the 180° domain wall on (010) in polar orthorhombic (Pca21) HfO2, with the tetragonal pattern reversed and the polar layers in register, which is locally Pbca, at -1% biaxial strain across the polar axis; HSE06 on r2SCAN+rVV10 geometries (remark: not checked against measurements); areal energy density of the domain wall: -39.2 mJ/m²; barrier to translate the whole wall by one step with each O remaining in its original cation tetrahedron: 499.8 mJ/m²
the 180° domain wall on (010) in polar orthorhombic (Pca21) ZrO2, with the tetragonal pattern reversed and the polar layers in register, which is locally Pbca, at +1% biaxial strain across the polar axis; PBEsol (remark: not checked against measurements); areal energy density of the domain wall: 1.9 mJ/m²; domain-wall propagation barrier for one step of the whole wall, O crossing the cation plane: 195.5 mJ/m²; change in polarization across the wall, with oxygen crossing the cation plane: 135.2 μC cm⁻²